{"compound": "a-InGaZnO₄ (cooling rate 3 K/ps)", "system": "O atom (bonded to 2 In and 1 Ga; 3.10 Å from the defect) at an O vacancy holding two H (charge 0; as two H on metals; the missing O was bonded to 3 Ga; nearest metals Ga at 1.6 Å, Ga at 2.1 Å, Ga at 2.8 Å, Ga at 2.9 Å and Zn at 3.3 Å)", "method": "LAK on r²SCAN geometries", "remark": "such values missed their lab check; a learned potential made the glass; includes a lasting rearrangement of the glass", "oxygen-17 quadrupolar coupling C_Q [MHz]": -5.00}